Calculated properties

Compound; Theory; Remark; Result
cubic TiN(100) grown on cubic AgBr(100); r²SCAN+rVV10; -; "shortest interatomic distance across the interface 2.84 angstrom; dipole potential step across the interface -1.20 eV"
cubic CdSe(100)/tetragonal RbN3(001) heterojunction; r²SCAN+rVV10 with HSE06 band edges; -; "VBO (CdSe relative to RbN3) 0.479 eV; CBO (CdSe relative to RbN3) -3.69 eV"
tetragonal CoGa3(001)/zinc-blende ZnTe(100) interface; r²SCAN+rVV10 with HSE06 band edges; this method failed a lab check: a barrier's change between two metals on one substrate; "n-SBH 1.74 eV; p-SBH 0.298 eV"
cubic Fe(110)/perovskite YScO3(001) interface; r²SCAN+rVV10 with HSE06 band edges; this method failed a lab check: a barrier's change between two metals on one substrate; "n-SBH 2.10 eV; p-SBH 4.20 eV"
tetragonal InGaP2(100) [zincblende (110)] grown on tetragonal AlGaAs2(100) [zincblende (110)]; r²SCAN+rVV10; -; "interfacial work of separation 2.00 J m-2; shortest interatomic distance across the interface 2.36 angstrom; dipole potential step across the interface 0.226 eV"
CsCl-type HoHg(110) grown on rock-salt MgO(100), fit 2; r²SCAN+rVV10; this method failed a lab check: work of separation; interfacial work of separation 0.904 J m-2
P4/mmm NbRu(101) on I4/mcm CsN3(112); r²SCAN+rVV10; this method failed a lab check: work of separation; interfacial work of separation 2.02 J m-2
cubic BaF2(110) grown on tetragonal Cu2HgSiTe4(110); r²SCAN+rVV10; -; "interfacial work of separation 0.460 J m-2; shortest interatomic distance across the interface 1.99 angstrom; dipole potential step across the interface -1.56 eV"
trigonal MgBr2(0001)/trigonal AgScSe2(10-10) heterojunction; r²SCAN+rVV10 with HSE06 band edges; -; "VBO (MgBr2 relative to AgScSe2) -2.25 eV; CBO (MgBr2 relative to AgScSe2) 1.86 eV"
cubic KNiF3(110)/cubic SrTiO3(110) heterojunction, fit 2; r²SCAN+rVV10 with HSE06 band edges; -; "VBO (KNiF3 relative to SrTiO3) -1.54 eV; CBO (KNiF3 relative to SrTiO3) 1.37 eV"
cubic Nb3Pt(100)/cubic SrO(100) interface; r²SCAN+rVV10 with HSE06 band edges; this method failed a lab check: a barrier's change between two metals on one substrate; "n-SBH 1.17 eV; p-SBH 3.61 eV"
trigonal SnSe2(0001) grown on hexagonal MoSe2(0001); r²SCAN+rVV10; -; "interfacial work of separation 0.274 J m-2; shortest interatomic distance across the interface 3.60 angstrom; dipole potential step across the interface 0.171 eV"
hexagonal MoSe2(0001)/β-NaN3(01-12) heterojunction; r²SCAN+rVV10 with HSE06 band edges; -; "VBO (MoSe2 relative to NaN3) 0.688 eV; CBO (MoSe2 relative to NaN3) -3.15 eV"
KTaO3–CaSnO3 heterointerface, strained to GdScO3 (001); a dielectric-dependent hybrid + spin-orbit coupling; this method failed a lab check: barrier for electrons; CBO (CaSnO3 relative to KTaO3) 0.567 eV
fcc Cu(111) grown on hexagonal Cr2AlC(0001); r²SCAN+rVV10; -; "interfacial work of separation 4.19 J m-2; shortest interatomic distance across the interface 2.36 angstrom; ΔΦ (Cu relative to Cr2AlC) 0.265 eV"
trigonal SnS2(0001)/SiO2(101) (P41212) heterojunction; r²SCAN+rVV10 with HSE06 band edges; -; "VBO (SnS2 relative to SiO2) 2.15 eV; CBO (SnS2 relative to SiO2) -3.13 eV"